DFT results

[r2SCAN+U] CrO8PaSi2 (I-4m2): in-plane (ab) electron effective mass = 5.3 m0
[r2SCAN+U+rVV10] BaCl5KMn (C2/c): EFG tensor eigenvalue Vzz for K = 2.16 ×10²¹ V/m², electric field gradient asymmetry η at the potassium nucleus = 0.39, absolute value of the nuclear quadrupole coupling constant of potassium = 3.15 MHz, highest nuclear quadrupole resonance frequency of potassium = 1.61 MHz, EFG tensor eigenvalue Vzz for Ba = -9.78 ×10²¹ V/m², electric field gradient asymmetry η at the barium nucleus = 0.66
[DFT-r2SCAN] AsRhZr (F-43m): K0 = 160 GPa
[r2SCAN shifted to the HSE06 gap] CuPaS3 (Cmcm): refractive index na at 589 nm = 4.77, real part of the refractive index for E ∥ b at 589 nm = 4.71, index of refraction along c at a wavelength of 589 nm = 4.03
[DFT-r2SCAN] MgNbZn2 (P4/mmm): minimum magnesium–zinc bond distance d_min = 2.79 Å, minimum niobium–zinc bond distance d_min = 2.80 Å
[DFT-r2SCAN] Bi6O20SrV4 (P-1): electron DOS mass mde = 4.4 m0, conduction-band effective DOS at 300 K = 2.3e+20 cm⁻³, gap to the next-higher conduction band = 0.11 eV, hole effective mass mh* = 3.7 m0, m*_DOS,h = 5.6 m0, effective density of states in the valence band at 300 K = 3.3e+20 cm⁻³
[DFT-r2SCAN] NdO4Pd2 (I41/a): Drude plasma energy ħΩ_p = 2.27 eV, rms band velocity at the Fermi level = 1.83 ×10⁵ m/s, ρ·λ = 24.1 ×10⁻¹⁶ Ω m², ħω_p,min = 0.53 eV, max. plasma freq. = 2.75 eV, ρ0λ along the best axis = 16.8 ×10⁻¹⁶ Ω m²
[r2SCAN+SOC] FeMoNbV (F-43m): m_orb(Nb) for M ∥ a = -0.014 μB, m_orb(V) for M ∥ a = -0.036 μB, m_orb(Fe) for M ∥ a = 0.048 μB
[DFT-r2SCAN] TiRh4Zn3 (P4/mmm): partial DOS of Ti 3d states at EF per eV and Ti atom = 0.37, partial DOS of Rh 4d states at EF per eV and Rh atom = 0.40, partial DOS of Zn 3d states at EF per eV and Zn atom = 0.013
[DFT-r2SCAN] Pt4Y2Zn3 (Cmce): optical absorption per unit volume of a small spherical particle in water between 400 and 700 nm = 17 μm²/μm³, optical absorption per unit volume of a small spherical particle in water between 700 and 1350 nm = 5.2 μm²/μm³
[DFT-r2SCAN] Sr3Cu4Au2 (C2/m): electronic density of states at the Fermi level N(EF) = 0.35 per eV per atom
[DFT-r2SCAN] B2InRh5Sr2 (P4/mbm): B 2p PDOS per atom integrated over occupied states = 2.4, normalized first moment of the occupied B 2p projected density of states about EF = -3.90 eV
[r2SCAN+rVV10] Cs3PrPm2S6 (C2/m): mean Bader charge on cesium atoms = 0.79 e, mean Bader charge on praseodymium atoms = 1.97 e, mean Bader charge on promethium atoms = 1.96 e, mean Bader charge on sulfur atoms = -1.38 e
[DFT-r2SCAN] Al7Mo2Zn2 (C2/m): optical reflectivity R at 450 nm = 49 %, optical reflectivity R at 550 nm = 49 %, optical reflectivity R at 633 nm = 45 %, optical reflectivity R at 650 nm = 44 %
[r2SCAN+U shifted to the HSE06 gap] TlInUCl6 (P-31c): refractive index in the long-wavelength limit = 1.81, ε∞ = 3.27, real part of the complex refractive index at 589 nm = 1.86, Δn (long-wavelength limit) = 0.064, birefringence value (Δn) at λ = 589 nm = 0.075, direct absorption onset at α = 1 μm⁻¹ = 3.38 eV
[r2SCAN shifted to the HSE06 gap] Na2Li2SeS (P4mm): ordinary-ray index of refraction at a wavelength of 589 nm = 2.06, index of refraction along c at a wavelength of 589 nm = 2.08